## aqueous [As(C3H2O4)(OH)2]⁻, trigonal pyramidal, singlet, ligand bound by 1 carboxyl O; ligand, in any protonation state: malonate
B3LYP-D4/C-PCM with 12 explicit outer waters results
mean bond length from As to the ligand's carboxyl O: 1.930 Å
mean bond length from As to hydroxide: 1.792 Å
number of hydrogen bonds donated to the outer waters: 2
number of hydrogen bonds accepted from the outer waters: 8